Within DFT-LDA, Zr3TaC4 in Pm-3m is found to have a mass per unit volume of 8.71 g/cm^3, an energy relative to competing phases of 24 meV atom⁻¹ and a DOS(E_F) of 0.22 per eV per atom.